Simulation summary

Crystal & Space group & Case & measured & Theory & Result \\
\hline
hexagonal KAgSe & P6_3/mmc, no. 194 & - & - & r2SCAN+rVV10 & net magnetization 0.00 μ_B/atom \\
cubic Ni2Cu2Zn3Ge & Pn-3m, no. 224 & - & - & r2SCAN+rVV10 & volume 12.0 Å3/atom \\
tetragonal Hf5AgHg2 & P4_2/mcm, no. 132 & - & - & DFT (r2SCAN) & theoretical density 14.26 g/cc; decomposition energy (negative if stable) 126 meV per atom; E_coh per atom 4.52 eV/atom; D(E_F) 0.63 per eV per atom \\
monoclinic BaCaPd4Si4 & C2, no. 5 & - & - & DFT (r2SCAN) & compression modulus 97 GPa \\
tetragonal W3Mo3Ga2 & P4mm, no. 99 & - & - & DFT (r2SCAN) & formation energy -0.02 eV/atom \\
Ba24Zr2TaMoO32 & P4/mmm & - & - & hybrid DFT (HSE06) & calculated electronic band gap 1.32 eV \\
trigonal Co2GaGe2 & P-3m1, no. 164 & - & - & DFT (r2SCAN) & formation energy -0.07 eV/atom \\
orthorhombic Hf3NbSi4As4 (001) & Pmma, no. 51 & - & - & the study of adsorption in HSE06+D4 (starting from r2SCAN's structures) & ΔE_ads of H (HSE06-D4) -0.53 eV; OH adsorption energy (HSE06+D4) 0.08 eV; HSE06-D4 adsorption energy of H relative to that of OH -0.61 eV \\
tetragonal BaLaAlTiO6 & P4mm, no. 99 & - & - & DFT (r2SCAN) & formation energy -3.49 eV/atom \\
hexagonal Hf4Tl2GaN2 (0001) & P-6m2, no. 187 & - & - & DFT (r2SCAN) & surface energy per unit area 0.72 J m⁻² \\
tetragonal V2Fe & I4/mmm, no. 139 & - & - & DFT (r2SCAN) & net magnetization 0.00 μ_B/atom \\
trigonal Li3HfSnN3 & P3m1, no. 156 & - & - & hybrid DFT (HSE06) & calculated E_g^dir 1.92 eV \\
Gd2S3-type Y2O3 & Pnma & - & Y2O3 (cubic, Ia-3): density = 5 g/cm³, cohesive energy = 7.27 eV per atom (atomization enthalpy at 298 K, thermochemical cycle) & DFT (r2SCAN) & theoretical density 5.86 g/cc; decomposition energy (negative if stable) 101 meV per atom; E_coh per atom 7.12 eV/atom \\
hexagonal Y7Ga16Bi (11-22) & P6/mmm, no. 191 & - & - & DFT (r2SCAN) & surface energy per unit area 1.09 J m⁻² \\
Sc3Ti5N8 & R-3m & dilute Cu solute & - & DFT (r2SCAN) & Cu solution energy E_sol 1.56 eV; solution energy of Cu at the solubility limit 1.56 eV; volume change per Cu solute atom 1.5 Å³; enthalpy of solution at saturation relative to that from the pure element 0.00 eV \\
trigonal GdIn3Ga8F36 & P3, no. 143 & - & - & DFT (r2SCAN) & shear elastic modulus 33 GPa; Young's modulus 77 GPa \\